Pb$_{2}$CsI$_{5}$ (space group No. 140) was studied in SCAN, where its calculated band gap equals 2.2 eV.
cubic Rb$_{2}$SiF$_{6}$ was studied in hybrid DFT (HSE06), where its calculated band gap equals 9.1 eV.
Al$_{3}$SbAs$_{2}$O$_{12}$ (space group No. 5) (on the lattice of Al3As2PO12) was studied in PBE0@PBE, where its calculated band gap equals 5.8 eV.
VNbO4 (space group P21) was studied in HSE06+D3(BJ), where its calculated band gap equals 1.7 eV.
Within TPSS, In$_{2}$AlScO$_{6}$ (space group No. 146) (+2.4% biaxial strain in the (10-10) plane, other dimensions held) is found to have a calculated band gap of 2.5 eV.
GeSb2Se2Te2 (space group I-4m2) (at 2 GPa) was studied in DFT (PBE), where its calculated band gap equals 0.0 eV.
SnGe5N8 (space group R-3m) (at 4 GPa) was studied in DFT (r2SCAN), where its calculated band gap equals 2.2 eV.
Within DFT (PBEsol), TiSiO$_{4}$ (space group No. 65) is found to have a calculated band gap of 1.1 eV.
Within DFT (PBEsol), NbRuSr$_{2}$O$_{6}$ (space group No. 87) (-3% uniaxial strain along [110], other dimensions held) is found to have a calculated band gap of 0.0 eV.
ordered In₀.₇₅Ga₀.₁₂₅Al₀.₁₂₅N (space group Pm) (at a pressure of 9 GPa) was studied in HSE06@PBE, where its calculated band gap equals 1.1 eV.
CdP2 (space group P21/c) was studied in hybrid DFT (HSE06), where its calculated band gap equals 1.2 eV. Experimentally, CdP2 (phase not stated) has a band gap of 2.02 eV.
fluorite CdF$_{2}$ (at 12 GPa) was studied in HSE06@PBE, where its calculated band gap equals 5.4 eV. In experiments on CdF2 (Fm-3m) at ambient pressure, the band gap is 8.0 eV (approximate value).